DFT results

gallium nitride (GaN) (P6₃mc), recoiling N atom, 192-atom wurtzite supercell at 0 K, primary knock-on atom bound to 4 Ga, driven away from one of them approx. 3° off that bond line, 68° from aiming at a bonded neighbour, inclined 107° to the c axis, launch line offset 1.4 Å from the N atom 4.3 Å ahead
functional: r2SCAN molecular dynamics
remark: not checked against measurements; from the kinematics of one head-on collision with a free atom
minimum Xe ion energy to give the threshold recoil (for any lasting damage): 47.1 eV
minimum electron energy to give the threshold recoil (for any lasting damage): 95.7 keV